First-principles data

r2SCAN+U shifted to the HSE06 gap gives calcite-type MnCO3 a refractive index at long wavelengths of 1.75, an electronic permittivity of 3.06, a refractive index at 589 nm of 1.77, a birefringence at long wavelengths of 0.200, a birefringence at 589 nm of 0.213 and a Abbe number of 48. Experiment gives MnCO3 (R-3c) a refractive index of 1.738 (calcite type, geometric mean of ordinary (twice) and extraordinary indices) and a size of the birefringence of 0.218 (rhodochrosite, at 589 nm).
r2SCAN shifted to the HSE06 gap predicts that Y2ZnPdO6 (P21/c) has a refractive index at long wavelengths of 2.39, an electronic permittivity of 5.71, a refractive index at 589 nm of 2.53, a birefringence at long wavelengths of 0.065, a birefringence at 589 nm of 0.077 and a Abbe number of 12.
r2SCAN shifted to the HSE06 gap gives ZnHfF6 (Fm-3m) a refractive index at long wavelengths of 1.43, an electronic permittivity of 2.03, a refractive index at 589 nm of 1.43, a Abbe number of 88, an onset of direct absorption at 1 per μm of 9.19 eV and a calculated onset above band gap of 0.55 eV.
r2SCAN+rVV10 shifted to the HSE06 gap gives Ba3SrCa2S6 (C2/m) a refractive index at long wavelengths of 2.12, an electronic permittivity of 4.50, a refractive index at 589 nm of 2.21, a birefringence at long wavelengths of 0.010, a birefringence at 589 nm of 0.015 and a Abbe number of 16.
r2SCAN+rVV10 shifted to the HSE06 gap predicts that HgZnSe2 (R3m) has a refractive index at long wavelengths of 2.89, an electronic permittivity of 8.35, a refractive index at 589 nm of 2.95, a birefringence at long wavelengths of 0.008, a birefringence at 589 nm of 0.221 and an onset of direct absorption at 1 per μm of 0.78 eV.
r2SCAN+rVV10 shifted to the HSE06 gap gives CrSiTe3 (R-3) a refractive index at long wavelengths of 3.40, an electronic permittivity of 11.5, a refractive index at 589 nm of 3.91, a birefringence at long wavelengths of 0.450, a birefringence at 589 nm of 0.673 and an onset of direct absorption at 1 per μm of 1.40 eV.
r2SCAN shifted to the HSE06 gap gives PbVOF5 (Pbcm) a refractive index at long wavelengths of 1.82, an electronic permittivity of 3.30, a refractive index at 589 nm of 1.86, a birefringence at long wavelengths of 0.049, a birefringence at 589 nm of 0.053 and a Abbe number of 29.
r2SCAN+rVV10 shifted to the HSE06 gap predicts that Ga2Te3 (Cc) has a refractive index at long wavelengths of 3.11, an electronic permittivity of 9.66, a refractive index at 589 nm of 3.95, a birefringence at long wavelengths of 0.078, a birefringence at 589 nm of 0.453 and an onset of direct absorption at 1 per μm of 1.79 eV.
r2SCAN+U shifted to the HSE06 gap predicts that CrCmTeO6 (P-31c) has a refractive index at long wavelengths of 1.98, an electronic permittivity of 3.90, a refractive index at 589 nm of 2.01, a birefringence at long wavelengths of 0.058, a birefringence at 589 nm of 0.063 and a Abbe number of 38.
r2SCAN shifted to the HSE06 gap gives Sr2MgSnS5 (Cmc21) a refractive index at long wavelengths of 2.31, an electronic permittivity of 5.36, a refractive index at 589 nm of 2.46, a birefringence at long wavelengths of 0.123, a birefringence at 589 nm of 0.152 and an onset of direct absorption at 1 per μm of 1.78 eV.
r2SCAN shifted to the HSE06 gap gives clathrate-I Si a refractive index at long wavelengths of 3.06, an electronic permittivity of 9.38, a refractive index at 589 nm of 3.42, an onset of direct absorption at 1 per μm of 2.59 eV, a calculated onset above band gap of 0.70 eV and an onset of direct absorption at 10 per μm of 3.12 eV. In the lab, Si (Fd-3m) shows a refractive index of 3.5 (at 1300 nm). In the lab, Si (cubic, Fd-3m) shows an electronic permittivity of 11.7.
r2SCAN+U shifted to the HSE06 gap gives Fe4GeO8 (C2/m) a refractive index at long wavelengths of 2.11, an electronic permittivity of 4.46, a refractive index at 589 nm of 2.20, a birefringence at long wavelengths of 0.103, a birefringence at 589 nm of 0.108 and a Abbe number of 16.
r2SCAN shifted to the HSE06 gap gives Rb3DyV2O8 (P-3m1) a refractive index at long wavelengths of 1.82, an electronic permittivity of 3.32, a refractive index at 589 nm of 1.86, a birefringence at long wavelengths of 0.049, a birefringence at 589 nm of 0.052 and a Abbe number of 30.
r2SCAN+rVV10 shifted to the HSE06 gap predicts that KH2SCl (Pmma) has a refractive index at long wavelengths of 1.59, an electronic permittivity of 2.52, a refractive index at 589 nm of 1.61, a birefringence at long wavelengths of 0.091, a birefringence at 589 nm of 0.098 and a Abbe number of 40.
r2SCAN+U shifted to the HSE06 gap gives Na3Cd2CoO6 (C2/m) a refractive index at long wavelengths of 4.55, an electronic permittivity of 20.7, a refractive index at 589 nm of 1.99, a birefringence at long wavelengths of 4.151, a birefringence at 589 nm of 1.416 and an onset of direct absorption at 1 per μm of 0.61 eV.
r2SCAN+rVV10 shifted to the HSE06 gap gives BaY2Te4 (Pnma) a refractive index at long wavelengths of 2.73, an electronic permittivity of 7.46, a refractive index at 589 nm of 3.15, a birefringence at long wavelengths of 0.054, a birefringence at 589 nm of 0.138 and an onset of direct absorption at 1 per μm of 2.15 eV.